DFT results

Formula, System, Theory, Remark, Peak cross-section of the O K-edge absorption (1st of 2 peaks) [Mb], Peak cross-section of the O K-edge absorption (2nd of 2 peaks) [Mb]
InGaZnO4 (amorphous), "O atom (neighbours Ga at 1.87 Å (which has 4 O), Ga at 2.02 Å (5 O), In at 2.27 Å (6 O), In at 2.45 Å (6 O)), quenched, defect-free, sample ID 4, 1 eV broadening applied, energy calibrant: measured ZnO peak", r2SCAN with half a core hole, not checked against measurements; a learned potential made the glass, 1.23, 0.97